r2SCAN gives Te on Si's site at the Lomer edge dislocation in Si (Fd-3m) (Burgers vector 1/2⟨110⟩, line along ⟨110⟩, glide plane (001), core structure: 5/7 ring, one defect per 15.4 Å of line) (remark: the crystal between the cell's cores is strongly sheared) a shortest interatomic distance from Te in the bulk crystal (charge state +2) of 2.63 angstrom and a Löwdin partial charge of Te in the bulk for the +2 charge state of 0.43 e.